Calculated properties

r2SCAN's bands with HSE06's correction to the gap (with spin-orbit coupling) gives Ga2GeTe (space group I-42d) (temperature: 300, carriers: electrons, doping: 19) a computed energy gap including spin-orbit interaction of 0.97 eV.

r2SCAN+rVV10 predicts that inverse perovskite Ba3PbO has a daylight transmittance at a film thickness of 200 nm of 0.00 %, a −Re(ε)/Im(ε) at a wavelength of 555 nm of 0.00, a reflectivity at 555 nm of 41 % and a ΔR between polarizations at 555 nm of 0 points.